crystal; space group; functional; E_form [eV atom⁻¹]
Na2B3N3Se; P321; r2SCAN+rVV10; -1.27